Calculated properties

the elementary step CHCCHCHCC* + O* → CCCHCHCC* + OH* on Mo(111) was studied in RPBE//rev-vdW-DF2, where its activation barrier from the separately adsorbed reactants equals 1.13 eV.
Within optB88-vdW//rev-vdW-DF2, the reaction cod* + O* → cyclo[CCH2CH2CHCHCH2CH2CH]* + OH* on Ir(111) (cod: 1,5-cyclooctadiene) (remark: the same calculation in rev-vdW-DF2 missed its lab check) is found to have an activation barrier from the separately adsorbed reactants of 1.01 eV.
Within optB88-vdW//rev-vdW-DF2, the elementary step CH3C(O)O* + O* → CH2C(O)O* + OH* on Ru(10-15) (remark: the same calculation in rev-vdW-DF2 missed its lab check; the barrier may be too low, as DFT didn't follow the whole path) is found to have an activation barrier from the separately adsorbed reactants of 1.85 eV.
Within r2SCAN+rVV10//rev-vdW-DF2, the reaction Rh(acac)* + O* → Rh* + CH3C(O)2CHC(CH3)O* on Rh(211) (acac: acetylacetonate) (remark: the same calculation in rev-vdW-DF2 missed its lab check; the slab's lower magnetic state isn't used) is found to have an activation barrier from the separately adsorbed reactants of 1.59 eV.